When gold beryllium arsenide (AuBeAs) in P6_3mc, no. 186 is calculated with PET-MAD-S 1.6 (machine-learned potential) (remark: without LO-TO splitting), the highest optical phonon frequency at Γ is 494 cm⁻¹.
When CdPb3Sn2Se4Te2 in C2, no. 5 is calculated with DFT-HSE06, the mh* (harmonic average over directions) is 0.139 m0.
We ran DFT-HSE06 on potassium calcium magnesium fluoride (K2CaMgF6) in Fm-3m, no. 225 and found that its computed bandgap is 9.0 eV.
We ran DFT-r2SCAN on Zr2IrPtCu2Al2 in P-4m2, no. 115 and found that its mean atomic volume is 16 A^3/atom.
We ran DFT-HSE06 on Ti2Nb2VFe intermetallic in C2/m, no. 12 and found that its formation enthalpy is 0.2 eV per atom.
When gold rhodium sulfide (AuRhS2) in R-3m, no. 166 is calculated with PBEsol+DMFT, the max. long-lived d moment (PM state) is 0.043 μB and the largest equal-time local magnetic moment of any d shell is 1.163 μB.
We ran DFT-PBEsol on BiSbSe3 in P2_1/m, no. 11 and found that its mean atomic volume is 29 A^3/atom.
We ran r2SCAN+D3(BJ) on BiSb3S4F4 in Pm, no. 6 and found that its mean atomic volume is 19 A^3/atom.
When MgZn3O4 in I-42m (-0.5% uniaxial strain along [100]) is calculated with rigid-ion Morse (force field), the mean atomic volume is 12 A^3/atom.
When scandium gallium nitride (Sc5Ga3N8) in Pmmm, no. 47 (on the lattice of Sc5In3N8) is calculated with DFT-HSE06, the mean nearest-neighbour (NN) spacing is 2.183 Å and the mean distance between the gallium site and the 6 closest atoms is 2.264 Å.
When Pt3S2O2Te2 in Cm is calculated with DFT-PBEsol, the vt (polycrystal) is 1.960 km s⁻¹ and the Debye temperature derived from elastic moduli is 253.5 K.
When Sn3PbS8 in P422 is calculated with DFT-PBEsol, the vt (polycrystal) is 2.120 km s⁻¹ and the Debye temperature derived from elastic moduli is 252.5 K.